* dissociation of adsorbed CHC(CF3)O into adsorbed CC(CF3)O and H on Rh(100): RPBE//rev-vdW-DF2 energy barrier for the surface reaction from the adsorbed initial state 0.81 eV
* reaction Ru(CH3C(O)CHC(CH2)O)(acac)(CO)2* → Ru(acac)(CO)2* + CH3C(O)CHC(CH2)O* on Al/Ru-terminated RuAl(110), acac: acetylacetonate: RPBE//rev-vdW-DF2 (remark: the barrier may be far too high, as the path may not begin at the reactant's lowest pose; the top lies below the separated reactants or products) energy barrier for the surface reaction from the adsorbed initial state -0.28 eV